Simulation summary

compound, space group, system, theory, remark, result
homogeneous gas reaction in which Mo(CH₃)₃Cl₂ and Al(CH₃)₃ swap ligands to yield Mo(CH₃)₄Cl and Al(CH₃)₂Cl, -, -, transition-state theory with Eckart tunneling on PW6B95-D3(BJ)//ωB97X-D3(BJ), "not checked against measurements; a lower saddle may exist; overstated, as the saddle lies below the reactants", common logarithm of the high-pressure limiting rate coefficient in cm³ molecule⁻¹ s⁻¹ at 100 °C -13.6; common logarithm of the high-pressure limiting rate coefficient in cm³ molecule⁻¹ s⁻¹ at 200 °C -13.9; common logarithm of the high-pressure limiting rate coefficient in cm³ molecule⁻¹ s⁻¹ at 300 °C -14.0; common logarithm of the high-pressure limiting rate coefficient in cm³ molecule⁻¹ s⁻¹ at 400 °C -14.1
hydroxylated monoclinic ZrO₂(1̄11) with 4.5 bridging OH per nm², -, "ordered monolayer of the silanetriol C8H20O3Si (O-H* + R-Si(OH)3 → O-Si(OH)2R* + H2O, R = octyl), 2.25 molecules per nm², 1 per cell", rev-vdW-DF2, "this kind of calculation missed its lab check; such tilts were far too large; the silanes aren't cross-linked; protons moved, so the layer isn't quite the equation's product; includes a rearrangement of the surface", angle between the chain axis and the surface normal 66 deg
InP, -, "B_In-Hᵢ complex, charge +1, C3v symmetry, local vibrational mode: the 4th highest of 10", r2SCAN meta-GGA, -, change in harmonic wavenumber when the defect's boron-11 atom is replaced by boron-10 15.7 1/cm
shorted capacitor of wurtzite AlN (0001) on Pt(111) and under Ti-ended TiN(111), -, "8 cation planes thick, fcc Pt and rock-salt TiN strained to fit the film, abrupt single-domain model", TASK on r2SCAN+rVV10 geometries, "not checked against measurements; an electrode reconstructed; such voltages were far off in lab checks, mostly with the wrong sign", built-in potential at zero displacement field (top minus bottom electron barrier) -1.30 V
orthorhombic HfO₂, No. 29, "point defect C_O, on the O site with 4 Hf neighbours at a mean 2.18 Å, net spin 0 μB at charge +2 and 1 μB at charge +1, in a metastable form at charge +2", HISS, such values missed their lab check, "vertical PL energy, conduction band electron captured by the defect at q = +2 2.20 eV; E_opt (vertical), electron photoionization to the conduction band from charge +1 5.27 eV; photon energy of vertical emission on hole capture at charge +1, if radiative 1.69 eV; vertical photoionisation energy for hole release from charge state +2 4.77 eV"
"Ba-doped, O-deficient tetragonal Hf₀.₂₅Zr₀.₇₅O₂ (P42/nmc) with Ba on 3.12% of cation sites and compensating vacancies on 1.56% of O sites", -, "stress-free, one quasi-random Zr24Hf7BaO63 cell", r2SCAN+rVV10, "the tetragonal cell is distorted, and is tetragonal only on average", density 7.025 g/cm³; effective polar-mode frequency 233 1/cm
cubic IrAl, No. 221, "random distribution of Ti on the Al sublattice, 11.8 per 100 lattice sites, or 24% of the Al sites", DFT (PBEsol), "a cell changed shape, which a film might not allow", density 13.5 g/cm³; ΔV/V0 vs. the defect-free crystal with equal site count (uncertainty ≥ 0.5 percentage points) 2.9 %
5-coordinated surface site of GaF₃ (011̄2), -, "reaction Ga* + CH3CN(g) → Ga(CH3CN)* at a top Ga atom (originally bonded to 5 F), 2.01 nm² cell", HSE06-D3(BJ)//r2SCAN+rVV10, not checked against measurements, ΔE of ligand uptake -1.75 eV
a single Ta adatom on Al(111) under 3% of biaxial compression, -, -, transition-state theory on PBEsol with r2SCAN+rVV10's prefactor, "not checked against measurements; the adatom is metastable, as it's lower once it enters or rearranges the surface", jump rate per path along the easiest diffusion direction at 25 °C 15 s⁻¹; jump rate per path along the easiest diffusion direction at 100 °C 2800 s⁻¹; jump rate per path along the easiest diffusion direction at 250 °C 1.1e+06 s⁻¹; jump rate per path along the easiest diffusion direction at 400 °C 3.1e+07 s⁻¹
Ga3AlP4, P-43m, "I on P's site, an ordered alloy", r2SCAN with HSE06 band edges, -, zero-phonon energy for hole capture at a centre of charge 0 1.64 eV; Franck–Condon shift for hole capture at charge 0 0.27 eV; average phonon energy for hole capture in charge state 0 22 meV; lower-bound estimate of the Huang–Rhys parameter S for hole trapping in charge state 0 12.6; classical barrier height Eb for nonradiative h⁺ capture at q = 0 1.71 eV; FWHM at 300 K of the luminescence from hole capture by a centre of charge 0 0.29 eV
β-Si3N4(0001) with 6.0 NH2 and 6.0 NH per nm², -, "band of the antisymmetric N-H stretch of weakly hydrogen-bonded NH2 bonded to Hf and Si (one mode per cell) at the reacting site before the step N-Hf(NH2)(NMe2)2* + NH3 → N-Hf(NH2)2(NMe2)* + HNMe2 (earlier: Hf(NMe2)4 binds at N-H and loses NMe2 as HNMe2, then NH3 replaces the grafted group's NMe2 with NH2, releasing HNMe2), 1.5 nm² cell", DFT (PBEsol), not checked against measurements, "integrated IR absorption intensity per cell, polarised along the surface normal 0.5 km/mol"
H₃O⁺-assisted cleavage of the Si–N bond of Si(NH₂)₃-NHSi(OH)₃ (a Si3N4 model cluster) by HF in water, -, "3 further explicit waters, etchant at 1 mol/L, its parts already together, associative path", ωB97M-V/SMD//B3LYP-D4, this method missed its lab check, electronic energy of the sixth intermediate relative to the separated reactants (adduct) -223.7 kJ/mol; electronic energy of the seventh transition state relative to the separated reactants (Si-N breaks) -203.2 kJ/mol; ΔE_elec of the product complex vs. separated reactants -293.8 kJ mol⁻¹
Si(111) whose top-layer Si atoms each carry one F, -, "removal of one surface atom as SiF(g), 1.15 nm² cell", RPBE//r2SCAN+rVV10, not checked against measurements; an upper bound, "ΔE_removal at the most favorable site found, with any ligands drawn from the surface 4.98 eV"
second transition state in the aqueous cleavage of the Si-O bond of SiF3-OSn(OH)3 (a cluster model of a silicate of Sn) by HF with H3O⁺, -, "3 further explicit waters, etchant at 1 mol/L, its parts already together, associative path; at this point: H transfer", B3LYP-D4/C-PCM, -, Si(central)–O(leaving) bond length 1.678 Å; magnitude of the unstable-mode frequency 529 1/cm
amorphous InGaZnO_x (In/Ga/Zn molar ratio 1/3/6), -, "O atom (bonded to 2 In and 2 Zn; 3.15 Å from the defect) at two interstitial H from a split H2 (charge 0; as one H on metal and a hydroxyl; the metals nearest to either H are Zn at 1.7 Å, Zn at 1.8 Å, Ga at 2.3 Å, Zn at 2.5 Å and In at 2.7 Å)", HSE06 on r2SCAN geometries, such values missed their lab check; a learned potential made the glass, oxygen-17 quadrupolar coupling C_Q 4.48 MHz
gaseous CoCl2(NCMe), -, name: (acetonitrile)dichlorocobalt, CCSD(T)//ωB97X-D3(BJ), not checked against measurements, vertical ionization energy 9.19 eV; AIE 8.85 eV; VEA 1.37 eV; E(neutral) − E(anion) at the optimised anion geometry (weakly bound fragments) 3.15 eV
amorphous HfO2 on amorphous Al2O3, -, Al atom (bonded to 3 O at 1.78 to 1.89 Å and 1 Hf at 3.10 Å; 1.4 Å from the defect's centre; at the interface) at an O vacancy (charge 0; 0.1 Å into the amorphous Al2O3 from the interface) in a stack, r2SCAN ΔSCF on HSE06 geometries, atoms' shifts narrowly missed their lab check; one small model of the interface; a lower structure may be missing; the frozen core made Al's shifts 12% off in test molecules, Al 2p BE shift vs. the same atom without the defect -0.99 eV
tetragonal ordered Mg₀.₅Zn₀.₅Se, No. 115, "point defect Ruᵢ, an ordered alloy", r2SCAN+rVV10, -, "Q_Bader(Ru), q = +2 0.33 e; Q_Bader(Ru), q = +1 0.13 e; Q_Bader(Ru), q = 0 -0.08 e; Q_Bader(Ru), q = -1 -0.36 e"
a shorted capacitor of wurtzite Ga0.67Sc0.33N (0001) between C-ended TaC(111) electrodes, -, "8 cation planes thick, ordered alloy with zigzag chains of the rarer cation, rock-salt TaC strained to fit the film, abrupt single-domain model", PBEsol with a finer k-mesh on r2SCAN+rVV10 geometries, the same calculation in r2SCAN+rVV10 missed its lab check; includes any change in the interface's bonding, ferroelectric modulation of the electron barrier height (polarisation away from minus towards the electrode) -0.30 eV
homogeneous gas reaction in which MoH₃Cl and SiH₄ swap ligands to yield MoH₄ and SiH₃Cl, -, -, ωB97M-V//ωB97X-D3(BJ), -, Eckart transmission coefficient for the highest-energy transition state at 100 °C 1; Eckart transmission coefficient for the highest-energy transition state at 200 °C 1; Eckart transmission coefficient for the highest-energy transition state at 300 °C 1; Eckart transmission coefficient for the highest-energy transition state at 400 °C 1
cuprite (Cu₂O), -, "Na_Cu-Hᵢ complex, charge +1, C1 symmetry, atom: the defect's H, with 1 O and 1 Na as neighbours", r2SCAN meta-GGA, the structure may be metastable in r2SCAN, O–H–Na bond angle 83 deg
reaction Ir(EtCp)(chd)* → Ir(cyclo[CH2CHCHCHCHCH])(EtCp)* + H* on Ir(111) precovered with 3.7 NH per nm², -, "1.61 nm² cell, chd: 1,3-cyclohexadiene", harmonic transition-state theory on optB88-vdW//rev-vdW-DF2, "the same calculation in rev-vdW-DF2 missed its lab check on clean surfaces' barriers; the layer has a lower arrangement that the search missed; the search may have missed a lower arrangement of the layer; may be too fast, as any rise to the separated fragments isn't counted", base-10 logarithm of the forward reaction rate constant in s⁻¹ at 200 °C 3.3; base-10 logarithm of the forward reaction rate constant in s⁻¹ at 300 °C 5.0; base-10 logarithm of the forward reaction rate constant in s⁻¹ at 400 °C 6.2
the reactant complex of the gas-phase protolysis Mo(OH)3F3 + H2O → Mo(OH)4F2 + HF, -, singlet, ωB97X-D3(BJ), -, r(H–F) for the bond made in the reaction 1.94 Å; MBO(H–F) for the bond formed during the reaction 0.03
c-BN, -, "C_B-Vac_N complex, charge +1, spin 1/2, about C3v symmetry, nucleus: B with 4 N at 1.56 to 1.57 Å, 5.25 Å from the atom with the most spin, mean of 3 alike", r2SCAN on HSE06 geometries, in a test radical the isotropic part was over 25% off the all-electron value, isotropic ¹¹B hyperfine coupling constant 3.22 MHz; axial part b of the boron-11 hyperfine tensor (where A∥ = a + 2b) 0.55 MHz
a-Ga₂O₃, -, "O atom (neighbours Ga at 1.85 Å (which has 5 O), Ga at 1.87 Å (4 O), Ga at 1.95 Å (5 O); 2.57 Å from the defect) at an O vacancy holding one H (charge -1; as H on metal; the missing O was bonded to 3 Ga; nearest metals Ga at 1.7 Å, Ga at 1.7 Å, Ga at 2.0 Å, Ga at 3.3 Å and Ga at 3.3 Å)", HSE06 on r2SCAN geometries, such values missed their lab check; a learned potential made the glass; metals trap two of the electrons, oxygen-17 quadrupolar coupling C_Q 4.90 MHz; quadrupole asymmetry parameter η 0.55
MgO, Fm-3m, "Ti on Mg's site next to a vacancy of O, charge 0, spin 1, about C4v symmetry, nucleus: Mg with 6 O at 2.09 to 2.11 Å, 3.07 Å from the atom with the most spin, mean of 4 alike", DD-PBE0 on HSE06 geometries, the isotropic part lacks core polarization, ²⁵Mg Fermi contact term a_iso -0.28 MHz; ²⁵Mg axial hyperfine parameter b (A∥ = a + 2b) -0.14 MHz
a bilayer of GaSe-type Ga2SSe (S-Ga-Ga-Se from the bottom) on GaSe in AbbA BaaB stacking, -, "sites lettered from the bottom, anions in capitals, strained to a common lattice", HSE06 on r2SCAN+rVV10 geometries, not checked against measurements, "VBM energy at 0.14 of the way from Γ to K, with the vacuum level above the slab set to zero -5.961 eV; layer-projected weight of the valence band maximum (VBM) on layer 1 from the bottom 63 %; layer-projected weight of the valence band maximum (VBM) on layer 2 from the bottom 37 %; E_CBM at Γ w.r.t. the vacuum above the top surface -3.456 eV; proportion of the conduction-band-edge state localised in layer 1 from the bottom 10 %; proportion of the conduction-band-edge state localised in layer 2 from the bottom 90 %"
an O vacancy near the interface of amorphous ZrO2 on amorphous SiO2, -, "0.3 Å into the amorphous SiO2 from interface 2, at a site bonded to 1 Si + 2 Zr", TASK, one site in one model; a metastable level in HSE06; the same calculation in HSE06 missed its lab check, "ε(+1/0) − E_VBM, a-ZrO₂ 2.73 eV"
near-interfacial C_i defect in the SiO₂-on-4H-SiC(112̄0) structure, -, "0.7 Å into the amorphous SiO2 from interface 2, bonded to 1 C + 1 O at charge +2, bonded to 1 O + 2 Si at charge -2", HSE06 hybrid DFT, one site in one model; a metastable level; includes a wider rearrangement of the stack; this method missed its lab check, "ε(+1/0) − E_VBM, a-SiO₂ 2.46 eV; (+1/0) charge transition level below the CBM of amorphous SiO₂ 5.01 eV"
gaseous Ta(NEtMe), -, name: (ethylmethylamido)tantalum, binary-encounter-Bethe (BEB) theory on G0W0 levels//ωB97X-D3(BJ), not checked against measurements, total ionisation cross section σ_ion for 8 eV electrons 1.15 Å²; total ionisation cross section σ_ion for 10 eV electrons 2.86 Å²; total ionisation cross section σ_ion for 12 eV electrons 4.44 Å²; total ionisation cross section σ_ion for 15 eV electrons 6.80 Å²; total ionisation cross section σ_ion for 20 eV electrons 10.8 Å²; total ionisation cross section σ_ion for 30 eV electrons 15.7 Å²
transition state of the gas-phase ligand exchange Pt(CH2CHCH2)2 + SiH3N(CH3)2 → Pt(CH2CHCH2)(N(CH3)2) + SiH3CH2CHCH2, -, "singlet path, step 2 of 2", ωB97X-D3(BJ), -, abs(ν_imag) 68 1/cm; Hirshfeld charge of the first reactant fragment 0.15 e
amorphous InGaZnO_x (In/Ga/Zn molar ratio 1/3/2), -, "Ga atom (bonded to 4 O; 3.80 Å from the defect) at an O vacancy holding one H (charge +1; as H on metal; the missing O was bonded to 2 Ga and 1 Zn; nearest metals Ga at 1.8 Å, Zn at 2.0 Å, Ga at 2.8 Å, Zn at 3.3 Å and Ga at 3.5 Å)", r2SCAN meta-GGA, such values missed their lab check; a learned potential made the glass; includes a lasting rearrangement of the glass, C_Q(⁷¹Ga) -11.8 MHz; quadrupole asymmetry parameter η 0.29